Simulation summary

crystal  space group  case  theory  remark  result
orthorhombic calcium titanium oxide CaTi2O4  Cmcm  -  r²SCAN+U  -  magnetic moment per atom 0.00 Bohr magnetons per atom
cubic yttrium scandium oxide Y3ScO6 (111) surface  Ia-3  top layer 3 O, then 3 O and 3 O  r²SCAN  -  offset of occupied surface levels above the VB edge 0.45 eV; empty surface state depth below E_C 0.18 eV; direction-averaged surface stress (tensile positive) 0.7 N/m
cubic cesium rubidium lutetium chloride Cs2RbLuCl6  Fm-3m  -  r²SCAN+rVV10  -  first-neighbor distance r(Lu–Cl) 2.56 Å; first-neighbor distance r(Rb–Cl) 3.04 Å; first-neighbor distance r(Cs–Cl) 3.97 Å
hexagonal intermetallic SrHgPb (10-10) surface  P63mc  top layer half a plane of Sr, then HgPb  r²SCAN  -  outward relaxation of surface Sr atoms relative to the slab center -0.41 Å
C40 NbSi2 (10-10) surface  P6222  top layer half a plane of Nb, then 2 Si  r²SCAN  -  γ_surf 2.27 J/m2
zinc-blende GaAs  -  vacancy-mediated Al diffusion on the Ga sublattice, q=-3  RPA+ on HSE06's orbitals  this method missed its lab check  migration energy barrier for 3D percolation 2.04 eV
cubic scandium carbide Sc4C3  I-43d  missing Sc atom, in the growth that favours it most  r²SCAN with HSE06 band edges  -  formation energy at the VBM for charge state +3 3.01 eV; formation energy at the VBM for charge state +2 3.69 eV; formation energy at the VBM for charge state +1 3.72 eV; formation energy at the VBM for charge state -3 4.14 eV
tetragonal hafnium silicide Hf5Si4 (110) surface  P41212  top layer Hf5Si4, then 2 Si  r²SCAN  -  vacuum work function 4.42 eV